DFT results

- Nb4S5Se3 [No. 156]: DFT (LDA) density of electronic states g(E) within roughly 0.4 eV on either side of the Fermi level 0.742 states/eV per atom
- LaZn3Si [No. 42]: SOGGA density of electronic states g(E) within roughly 0.4 eV on either side of the Fermi level 0.285 states/eV per atom